DFT results

At the LDA level, Pca2₁ Hf0.5Zr0.5O2 with 3.12% Y on cation sites and 1.56% F on anion sites (stress-free, one quasi-random Zr16Hf15YO63F cell, uniform polarization reversal with the polar and spacer layers swapping roles) (remark: not checked against measurements) shows an energy of the reversed state relative to the start, with the dopants left in place of 16.8 meV per formula unit and a spontaneous polarization (half the charge switched along c) of 55.1 μC/cm². According to LDA, scandium-doped HfO2 in the polar Pca2_1 phase, Sc on 6.25% of cation sites with compensating V_O on 1.56% of O sites ((111) film at +3% biaxial strain, one quasi-random Hf30Sc2O63 cell, uniform polarization reversal with the polar and spacer layers swapping roles) (remark: not checked against measurements) has an energy of the reversed state relative to the start, with the dopants left in place of 2.0 meV per formula unit and a spontaneous polarization (half the charge switched along c) of 43.3 μC/cm².